Calculated properties

r²SCAN predicts that a Ga atom (bonded to 4 O at 1.82 to 1.87 Å) in melt-quenched amorphous InGaZnO4 (quench rate 3 K/ps) (defect-free quenched configuration #7) (remark: such values missed their lab check; a learned potential made the glass) has a quadrupole coupling C_Q of ⁷¹Ga of 13.3 MHz and a field-gradient asymmetry η of 0.64.